Co₅Ti₆ (space group Cmmm) by r2SCAN => elastic modulus c11 236 GPa, elastic modulus c12 100 GPa, elastic modulus c13 88.1 GPa, elastic modulus c22 232 GPa, elastic modulus c23 88.8 GPa, elastic modulus c33 251 GPa
C5H11NO5S (space group P-1) by r²SCAN+rVV10 => elastic modulus c24 0.8 GPa, elastic modulus c25 -3.6 GPa, elastic modulus c26 3.2 GPa, elastic modulus c34 -0.8 GPa, elastic modulus c35 -0.6 GPa, elastic modulus c36 -3.3 GPa
Y₅LaAs₆ (space group C2/m) by r²SCAN+rVV10 => elastic modulus c46 19.2 GPa
BaY4Si5O17 (space group P21/m) by r2SCAN => elastic modulus c44 44.2 GPa, elastic modulus c55 62.3 GPa, elastic modulus c66 63.3 GPa, elastic modulus c15 10.5 GPa, elastic modulus c25 19.1 GPa, elastic modulus c35 -16.8 GPa
ReTaSi (space group Ima2) by r2SCAN => elastic modulus c44 117 GPa, elastic modulus c55 164 GPa, elastic modulus c66 171 GPa
Ca3Pt7Si2 (space group R-3m) by r2SCAN => elastic modulus c11 235 GPa, elastic modulus c12 85.1 GPa, elastic modulus c13 98.2 GPa, elastic modulus c33 261 GPa, elastic modulus c44 48.9 GPa, elastic modulus c14 14.9 GPa
Nb2AuC (space group R3m) by r2SCAN => elastic modulus c11 294 GPa, elastic modulus c12 131 GPa, elastic modulus c13 163 GPa, elastic modulus c33 314 GPa, elastic modulus c44 55.0 GPa, elastic modulus c14 2.5 GPa
CuZr₄Hf (space group P4/mmm) by r2SCAN => elastic modulus c11 163 GPa, elastic modulus c12 53.9 GPa, elastic modulus c13 87.0 GPa, elastic modulus c33 133 GPa, elastic modulus c44 58.6 GPa, elastic modulus c66 29.3 GPa
Al₂AgTi (space group P4/mmm) by r2SCAN => elastic modulus c11 189 GPa, elastic modulus c12 82.2 GPa, elastic modulus c13 90.5 GPa, elastic modulus c33 167 GPa, elastic modulus c44 83.1 GPa, elastic modulus c66 82.7 GPa
InPSe2S2 (space group P1) by r²SCAN+rVV10 => elastic modulus c24 -3.5 GPa, elastic modulus c25 -1.7 GPa, elastic modulus c26 1.1 GPa, elastic modulus c34 0.3 GPa, elastic modulus c35 -3.9 GPa, elastic modulus c36 -0.1 GPa
Ca2PbSi3O9 (space group P-1) by r2SCAN => elastic modulus c24 2.2 GPa, elastic modulus c25 -7.4 GPa, elastic modulus c26 -7.5 GPa, elastic modulus c34 8.2 GPa, elastic modulus c35 -0.2 GPa, elastic modulus c36 0.7 GPa
ZrV2F8 (space group C2/m) by r²SCAN+U => elastic modulus c11 123 GPa, elastic modulus c12 30.6 GPa, elastic modulus c13 33.2 GPa, elastic modulus c22 206 GPa, elastic modulus c23 38.0 GPa, elastic modulus c33 146 GPa
Mo₇Ta₃ (space group C2/m) by r2SCAN => elastic modulus c11 428 GPa, elastic modulus c12 161 GPa, elastic modulus c13 172 GPa, elastic modulus c22 389 GPa, elastic modulus c23 210 GPa, elastic modulus c33 383 GPa
FeB-type PtY by r2SCAN => elastic modulus c44 47.3 GPa, elastic modulus c55 34.3 GPa, elastic modulus c66 45.8 GPa
VTi₅C₆ (space group C2/m) by r2SCAN => elastic modulus c44 206 GPa, elastic modulus c55 205 GPa, elastic modulus c66 202 GPa, elastic modulus c15 -4.9 GPa, elastic modulus c25 5.8 GPa, elastic modulus c35 -0.5 GPa
U₂SiO₈·2H₂O (space group Fddd) by r2SCAN => elastic modulus c44 29.0 GPa, elastic modulus c55 20.1 GPa, elastic modulus c66 43.4 GPa